Within PBE+D3(BJ), trigonal Pb3Sn2GeP6 in P31m, no. 157 is found to have an effective mass of electrons of 0.32 m0.